At the DFT-HSE06 level, the (110) surface of HfZr2CN2 (space group I4/mmm) (4.6 Å film) shows an electronic DOS in a window of about ±0.2 eV centered on the Fermi energy of 0.367 states/eV per atom.
At the BEEF-vdW level, MgCdSSe (space group Cm) shows a calculated largest eigenvalue gap in the neighborhood of the Fermi level of 1.758 eV and a calculated highest occupied to lowest unoccupied eigenvalue gap of 1.758 eV.